Simulation summary

HISS+SOC predicts that a (010)-oriented surface of ZnAgNiLa2 (space group P21/m, monoclinic) (6.7 Å film) has a calculated E_gap of 0.00 eV. DFT-r2SCAN gives a (110) thin film of In3PtY4 (about 10 Å thick (on the ordered crystal's own axes), with Sc for the outermost Y) a calculated E_gap of 0.00 eV. PBEsol+DMFT gives IrRuSc2 (space group Fm-3m, cubic) a calculated E_gap of 0.00 eV. DFT-HSE06 predicts that a (100)-oriented surface of CoLa4Te2 (space group I4/mmm, tetragonal) (7.3 Å film) has a calculated E_gap of 0.00 eV.